First-principles data

compound & space group & case & method & result \\
\hline
Al$_{3}$NbO$_{7}$ & Pnma & - & MACE-MPA-0 (machine-learned potential) & frequency of the lowest Γ-point optical mode (negative values denote imaginary frequencies) -48.66 cm^-1 \\
C$_{8}$H$_{2}$Cl$_{4}$O$_{4}$ & C2/m & at a pressure of 6 GPa & BEEF-vdW & CBM effective mass 2.32 m₀ \\